DFT results

According to DFT-r2SCAN, tetragonal Ti3Pd2(001) in P4/mmm has a surface energy σ of 1.9 J/m².
At the DFT-r2SCAN level, hexagonal Ta3SiC2(20-21) in P6_3/mmc shows a surface energy σ of 2.0 J/m².
At the DFT-r2SCAN level, rhombohedral Ca2Ni16Ga(01-12) in R3m shows a surface energy σ of 1.9 J/m².
At the r²SCAN+rVV10 level, 2H-molybdenum sulfoselenide(11-20) shows a surface energy σ of 1.5 J/m².
At the DFT-r2SCAN level, tetragonal Nb3Cu2(001) in I4/mmm shows a surface energy σ of 2.1 J/m².
According to DFT-r2SCAN, tetragonal ErZnAsSe(104) in P4/nmm has a surface energy σ of 0.5 J/m².
According to DFT-r2SCAN, orthorhombic Y4AgS2(011) in Cmcm has a surface energy σ of 1.0 J/m².
According to DFT-r2SCAN, tetragonal CuAlSnSe4(103) in I-4 (remark: may be polar) has a surface energy σ of 0.5 J/m².
According to DFT-r2SCAN, tetragonal ScZr2Ga2(221) in P4/mbm has a surface energy σ of 1.8 J/m².
According to DFT-r2SCAN, tetragonal ZnAl2SiN4(111) in I-42m (remark: may be polar) has a surface energy σ of 3.2 J/m².
At the DFT-r2SCAN level, the (201) surface of Th5PSe4 in C2/m shows a surface energy σ of 0.9 J/m².
According to DFT-r2SCAN, orthorhombic La8Ir24Ga15Al(111) in Cmm2 has a surface energy σ of 1.7 J/m².
At the DFT-r2SCAN level, CsCl-type LiTl(110) shows a surface energy σ of 0.5 J/m².
According to DFT-r2SCAN, L12 YPt3(221) in Pm-3m has a surface energy σ of 1.9 J/m².
According to DFT-r2SCAN, cubic CaPt3(210) in Pm-3m has a surface energy σ of 1.2 J/m².
At the DFT-r2SCAN level, monoclinic Lu4Ni2PbGe4(201) in C2/m (ISPIN = 1) shows a surface energy σ of 1.1 J/m².
At the DFT-r2SCAN level, the (211) surface of BeZnGe2As4 in I-4 shows a surface energy σ of 0.9 J/m².
At the r²SCAN+rVV10 level, the (100) surface of LiHf4N5 in I4/m shows a surface energy σ of 2.3 J/m².
According to DFT-r2SCAN, rhombohedral Sm2FeIr3(10-11) in R-3m has a surface energy σ of 1.9 J/m².
According to DFT-r2SCAN, tetragonal Sm2Ru5Ga9(114) in I4/mmm has a surface energy σ of 1.6 J/m².
According to DFT-r2SCAN, monoclinic InGa2As3(021) in Cc has a surface energy σ of 0.8 J/m².
At the DFT-r2SCAN level, monoclinic Mg8Cd8Te3Se12S(20-3) in C2 shows a surface energy σ of 0.4 J/m².
At the DFT-r2SCAN level, orthorhombic HfVP(101) in Pnma shows a surface energy σ of 2.4 J/m².
At the r²SCAN+rVV10 level, orthorhombic PaZr2(110) in Cmcm shows a surface energy σ of 2.0 J/m².